The Y_Hf-H_i associate in monoclinic HfO2 (charge +1, spin 1/2, about C1 symmetry, nucleus: Hf with 7 O at 2.06 to 2.19 Å, 2.17 Å from the atom with the most spin) was studied in PBEsol on HSE06 geometries (remark: the isotropic part lacks core polarization), where its A_iso(¹⁷⁷Hf) equals -12.0 MHz and its ¹⁷⁷Hf dipolar HFC A_dip (A∥ = A_iso + 2A_dip) equals -0.27 MHz.